First-principles data

Calculations on Ga₄CO₄ in I-4 with HISS yield a frequency of the lowest Γ-point optical mode (negative values denote imaginary frequencies) of 168.3 cm-1.

With PBEsol, we obtain for Na₂ZnGeCl₆ in R3 a directionally averaged hole effective mass (harmonic mean) of 4.301 m0, a GH of 6.05 GPa, a Young's modulus E in the Hill approximation of 15.94 GPa, a second-order elastic constant C11 of 28.25 GPa and a second-order elastic constant C12 of 13.10 GPa.

With rVV10, we obtain for MgVAsO₂F₈ in Cm an enthalpy of formation of -2.54 eV atom⁻¹.

Calculations on LaBiSc₂O₆ in R3 with HSE06 yield a mass per unit volume of 6.546 g/cc, a mean NN distance of 2.126 Å, a unit-cell parameter a of 5.734 Å, a unit cell dimension c of 14.27 Å and an average Sc-site bond length (6 nearest neighbors) of 2.112 Å.